With r²SCAN+rVV10, we obtain for a free-standing (100) film of 6 cation layers cut from antipolar orthorhombic (Pbca) Hf0.5Zr0.5O2 (indexed on a 10.0 × 5.2 × 5.1 Å cell, Hf and Zr in alternate planes, with 1 HCl taken up on each face per 27 Å² cell) (remark: not checked against measurements) a mean effective coordination number CN_eff for cation plane 1 from the top surface and its counterpart from the bottom surface of 6.3, a mean effective coordination number CN_eff for cation plane 2 from the top surface and its counterpart from the bottom surface of 6.8 and a mean effective coordination number CN_eff for cation plane 3 from the top surface and its counterpart from the bottom surface of 6.9.